formula; space group; case; functional; result
TlIn4I5; Immm; (100) surface, 7.2 Å film; DFT-PBEsol; E_vac − E_CBM 3.63 eV
tetragonal Ag3CuAl3(110) surface; I4mm; 8.4 Å film; r²SCAN+rVV10; D(E) averaged from about 0.2 eV below to about 0.2 eV above E_F 0.268 states/eV per atom
LaCO; C2/m; (010) surface, 7.9 Å film; DFT (r2SCAN); ionization potential 4.75 eV
trigonal PdNi5(10-10) surface; P-3m1; 8.8 Å film; DFT-PBEsol; surface energy γ 2.27 J m⁻²